Q: What does r²SCAN+rVV10 give for ZnInGaTe4 [I-4] (remark: doubtful: it includes the strain energy of another functional's geometry)?
A: The energy of mixing ΔE_mix (reference states: ZnIn2Te4 and ZnGa2Te4, both in space group I-4) is 2.857 meV atom⁻¹.